Computed values

monoclinic hafnia (P21/c, no. 14), copper-aluminum pair (Cu_i–Al_Hf), most stable geometry for each charge state; DD-r2SCAN (remark: the supercell may bias an open shell's anisotropy; not checked against measurements); slope of the formation energy with tensile biaxial strain in the (001) plane (charge +1, Fermi level at the valence band top): 87 meV/%; slope of the formation energy with tensile strain under uniaxial stress along [100] (charge +1, Fermi level at the valence band top): 25 meV/%